Calculations on Na₂MgGeO₄ (space group Pc, No. 7) with r²SCAN yield an enthalpy of formation of -2.22 eV/atom.
With r²SCAN, we obtain for Nb₃Cr₃N (space group Fd3̄m, No. 227) a theoretical E_gap of 0.00 eV.
With r2SCANh, we obtain for ZnSn(BO₃)₂ (space group R3̄, No. 148) (remark: without LO-TO splitting) a highest-frequency Γ mode without LO–TO splitting of 1258 cm^-1.
Calculations on Ag₂HgSI₂ (space group Cmc2₁, No. 36) with r²SCAN yield an enthalpy of formation of -0.30 eV/atom.
With at 0 K, r2SCAN+rVV10, we obtain for Sc₃TeI₇ (space group P3m1, No. 156) a largest linear electro-optic coefficient at constant strain of 0.92 pm/V, a maximum n³r (clamped) of 11.4 pm/V and a clamped (n³r/ε)_max with ε along the field of 1.33 pm/V.
With r²SCAN, we obtain for a (201)-oriented surface of MnIrSi (space group Pnma, No. 62) a surface energy per unit area of 1.99 J/m².
With r²SCAN, we obtain for CdRh2O4 (space group Fd-3m) a r2SCAN λep at 0.05 e⁻/atom doping of 0.325, a logarithmic average phonon frequency ω_log at a doping of 0.05 electrons per atom in r2SCAN of 25.4 meV, an anisotropic Tc at a doping of 0.05 electrons per atom (r2SCAN) of 0.2 K and a Tc at 0.05 e/atom electron doping (r2SCAN) of 0.2 K.
Calculations on a (310)-oriented surface of NbOsB (space group Pbam, No. 55) with r²SCAN yield a work function of 4.32 eV.
With r2SCANh, we obtain for stannite Cu2ZnGeS4 (space group I-42m) a theoretical lowest direct bandgap of 1.53 eV, a theoretical band gap in the presence of spin-orbit coupling of 1.51 eV, a mass density of 4.41 g cm⁻³ and a decomposition energy (negative if stable) of 5 meV per atom. Experimentally, Cu2ZnGeS4 (I-42m) has a band gap of 2.25 eV (stannite, 300 K, direct) and a density of 4.354 g/cm³ (stannite, 300 K, X-ray).
With DD-r2SCANH, we obtain for wurtzite MgS (space group P6₃mc, No. 186) a theoretical E_gap of 5.72 eV.
With Boltzmann equation in the hybrid HSE06, we obtain for Lu2ZrO5 (space group Cmcm) (temperature: 300) an orientationally averaged κph at T = 300 K from the BTE with HSE06 force constants of 12.05 W m-1 K-1, a lattice thermal conductivity along the least conductive direction at 300 K (BTE, HSE06) of 9.09 W m-1 K-1, a lattice thermal conductivity anisotropy ratio κ_max/κ_min at 300 K (BTE, HSE06) of 1.56, a HSE06 mean relative line width of the phonon modes at 300 K from the Peierls-Boltzmann equation of 1.68 % and a ratio of coherences' conductivity κC to total lattice thermal conductivity at 300 K (Boltzmann equation, HSE06) of 2.44 %.
With r²SCAN, we obtain for Sc₃Ni₂Zn₃ (space group P6̄2m, No. 189) a ρph(300 K) along the best-conducting direction (r2SCAN, SOC-corrected where applicable) of 31.38 micro-ohm cm.